## CuAg2BN2 (I4/mmm, tetragonal)
PBEsol results
density ρ: 6.672 g/cm3
average nearest-neighbor distance: 1.911 Å
lattice constant a: 4.005 Å
cell parameter along the c axis: 9.870 Å
⟨d⟩ from the Cu site to its 20 NNs: 3.093 Å